{"formula": "α-quartz SiO2(0001) with 9.7 geminal silanols per nm²", "case": "etch step (*O)2Si(OH)2 + HF(g) + NH3(g) → (*O)SiF(OH)2 + *OH + NH3(g) (HF breaking the Si-O back bond, with NH3 as the proton's relay), 1.44 nm² cell", "xc": "rev-vdW-DF2//r2SCAN+rVV10", "remark": "r2SCAN+rVV10 missed its lab check on barriers; a lower path may exist", "intrinsic barrier from the adsorbed state [eV]": 1.56}